According to r2SCAN linear response, Monte Carlo, inverse spinel Fe<sub>2</sub>NiO<sub>4</sub> (space group Imma) (transition: Curie) has a linear-response Curie temperature T<sub>C</sub> of 874 K. Experimentally, Fe2NiO4 (spinel, Fd-3m) has a Curie temperature of 858 K (inverse spinel).

At the r2SCAN level, orthorhombic PZr<sub>3</sub> (space group Cmcm) shows a formation enthalpy of -0.9 eV/atom.

At the r2SCAN+U level, monoclinic MgMnO<sub>2</sub> (space group C2/m) shows a largest site-resolved magnetic moment of 4.21 μ_B, a saturation magnetic polarisation J<sub>s</sub> of 0.00 T and an energetic preference for ferromagnetism over the lowest-lying alternative ordering of -54 meV per magnetic atom.

At the r2SCAN+U level, monoclinic Mn<sub>2</sub>O<sub>5</sub>Sb<sub>2</sub> (space group C2) shows a magnetic moment of 0.0 μ_B/atom.

According to r2SCAN, trigonal Cd<sub>2</sub>P<sub>2</sub>Yb (space group P-3m1) has a magnetic moment of 0.0 μ_B/atom.

At the HSE06 level, orthorhombic KO<sub>4</sub>SrTa (space group Cmcm) shows a magnetic moment of 0.0 μ_B/atom.

At the r2SCAN level, Ca3MnN3 (space group Cmcm) shows a D<sub>calc</sub> of 3.39 g/cm³, an energy relative to competing phases of -48 meV/atom and a cohesive energy of 4.45 eV/atom.

According to r2SCAN+U, LiNiFeO3 (space group C2/m) has a formation enthalpy of -1.7 eV/atom.